Computed values

Task: estimate the r2SCAN meta-GGA result for IrLaBa2O6 in C2/m.
Answer: per-atom electron population of the occupied Ir(5d) states 6.3, occupied Ir 5d band center relative to the Fermi level -4.61 eV, per-atom electron population of the occupied O(2p) states 4.9 and occupied O 2p band center relative to the Fermi level -3.47 eV

Task: estimate the r²SCAN+U result for Ti6BaO11 in Cmc21.
Answer: per-atom electron population of the occupied Ba(5p) states 5.9, centre of gravity of the occupied Ba 5p states with respect to the top of the valence band -13.17 eV, per-atom electron population of the occupied Ti(3d) states 2.1, centre of gravity of the occupied Ti 3d states with respect to the top of the valence band -4.38 eV, per-atom electron population of the occupied O(2p) states 5.0 and centre of gravity of the occupied O 2p states with respect to the top of the valence band -5.07 eV

Q: What does r²SCAN+rVV10 give for In7Bi5 in Cm?
A: The per-atom electron population of the occupied In(5s) states is 1.3, the occupied In 5s band center relative to the Fermi level is -4.81 eV, the per-atom electron population of the occupied In(5p) states is 1.7, the per-atom electron population of the occupied Bi(6s) states is 1.8, the occupied Bi 6s band center relative to the Fermi level is -10.72 eV and the per-atom electron population of the occupied Bi(6p) states is 3.1.

Q: What does r2SCAN meta-GGA give for In2CaGe2 in P-3m1?
A: The per-atom electron population of the occupied In(5s) states is 1.0, the occupied In 5s band center relative to the Fermi level is -6.41 eV, the per-atom electron population of the occupied In(5p) states is 1.8, the occupied In 5p band center relative to the Fermi level is -4.49 eV, the per-atom electron population of the occupied Ge(4s) states is 1.4 and the occupied Ge 4s band center relative to the Fermi level is -8.57 eV.

Q: What does r2SCAN meta-GGA give for Mg2Se3O8 in C2/c?
A: The per-atom electron population of the occupied Se(4p) states is 2.1, the centre of gravity of the occupied Se 4p states with respect to the top of the valence band is -4.61 eV, the per-atom electron population of the occupied O(2p) states is 5.0 and the centre of gravity of the occupied O 2p states with respect to the top of the valence band is -2.53 eV.

Task: estimate the r2SCAN meta-GGA result for Zn3PtPd2Mg3 in P-62m.
Answer: per-atom electron population of the occupied Pd(4d) states 9.6, occupied Pd 4d band center relative to the Fermi level -3.26 eV, per-atom electron population of the occupied Pt(5d) states 9.4, occupied Pt 5d band center relative to the Fermi level -3.70 eV, per-atom electron population of the occupied Zn(3d) states 10 and occupied Zn 3d band center relative to the Fermi level -7.52 eV

Q: What does r²SCAN+rVV10 give for C14H18Ag2I4N2 in P-1?
A: The per-atom electron population of the occupied Ag(4d) states is 10, the centre of gravity of the occupied Ag 4d states with respect to the top of the valence band is -2.52 eV, the per-atom electron population of the occupied C(2p) states is 2.7, the centre of gravity of the occupied C 2p states with respect to the top of the valence band is -6.01 eV, the per-atom electron population of the occupied N(2p) states is 2.5 and the centre of gravity of the occupied N 2p states with respect to the top of the valence band is -6.89 eV.

Task: estimate the r2SCAN meta-GGA result for Pt2MgBaSi2 in P-3m1.
Answer: per-atom electron population of the occupied Ba(5p) states 6.0, occupied Ba 5p band center relative to the Fermi level -13.61 eV, per-atom electron population of the occupied Pt(5d) states 9.1, occupied Pt 5d band center relative to the Fermi level -3.87 eV, per-atom electron population of the occupied Si(3p) states 3.3 and occupied Si 3p band center relative to the Fermi level -3.48 eV

Task: estimate the r2SCAN meta-GGA result for EuRa2TeO6 in Fm-3m.
Answer: per-atom electron population of the occupied Te(5p) states 1.3, occupied Te 5p band center relative to the Fermi level -8.29 eV, per-atom electron population of the occupied O(2p) states 4.9 and occupied O 2p band center relative to the Fermi level -5.31 eV

Q: What does r²SCAN+rVV10 give for La2NI3 in C2/m?
A: The per-atom electron population of the occupied I(5p) states is 5.2 and the centre of gravity of the occupied I 5p states with respect to the top of the valence band is -1.65 eV.

Q: What does r2SCAN meta-GGA give for Al3GaLa3 in C2/m?
A: The per-atom electron population of the occupied Ga(4p) states is 2.2, the occupied Ga 4p band center relative to the Fermi level is -2.52 eV, the per-atom electron population of the occupied Al(3p) states is 2.1 and the occupied Al 3p band center relative to the Fermi level is -1.80 eV.

Q: What does r2SCAN meta-GGA give for ErRuGe in Pnma?
A: The per-atom electron population of the occupied Er(5d) states is 2.1, the occupied Er 5d band center relative to the Fermi level is -2.39 eV, the per-atom electron population of the occupied Ru(4d) states is 7.5, the occupied Ru 4d band center relative to the Fermi level is -2.06 eV, the per-atom electron population of the occupied Ge(4s) states is 1.3 and the occupied Ge 4s band center relative to the Fermi level is -9.13 eV.

Task: estimate the r²SCAN+rVV10 result for C8H18N2O9 in P2/c.
Answer: per-atom electron population of the occupied C(2p) states 2.4, centre of gravity of the occupied C 2p states with respect to the top of the valence band -4.99 eV, per-atom electron population of the occupied H(1s) states 0.5, centre of gravity of the occupied H 1s states with respect to the top of the valence band -5.62 eV, per-atom electron population of the occupied O(2p) states 4.7 and centre of gravity of the occupied O 2p states with respect to the top of the valence band -2.96 eV

Q: What does r2SCAN meta-GGA give for Ga2Pd3Sr3 in Cmcm?
A: The per-atom electron population of the occupied Pd(4d) states is 9.5, the occupied Pd 4d band center relative to the Fermi level is -2.99 eV, the per-atom electron population of the occupied Ga(4s) states is 1.5, the occupied Ga 4s band center relative to the Fermi level is -6.14 eV, the per-atom electron population of the occupied Ga(4p) states is 2.4 and the occupied Ga 4p band center relative to the Fermi level is -2.35 eV.

Q: What does r2SCAN meta-GGA give for cotunnite-type magnesium hydride?
A: The per-atom electron population of the occupied H(1s) states is 1.7 and the centre of gravity of the occupied H 1s states with respect to the top of the valence band is -3.80 eV.

Q: What does r2SCAN meta-GGA give for GaIr5Mg2Si2 in P4/mbm?
A: The per-atom electron population of the occupied Si(3p) states is 2.9 and the occupied Si 3p band center relative to the Fermi level is -5.33 eV.